DFT results

compound; system; theory; remark; potential energy change ΔE_pot from the resting slab and far-off projectile [eV]
initially bare Si(100), with buckled dimers (p(2×2)), after adding 13.5 F per nm²; one impact of a neutral 15 eV Ar atom, incident along the normal, on a line that passes 0.72 Å from F 1.0 Å above the top and 1.81 Å from Si 0.2 Å below the top, slab at 0 K, at the moment of the greatest force on the projectile; RPBE on r2SCAN geometries; "not checked against measurements; one trajectory, not a mean"; 6.05